DFT results

Crystal  Space group  Method  Average volume per atom [Å³ per atom]
In1 O3 Sc1  Cc  PBEsol  12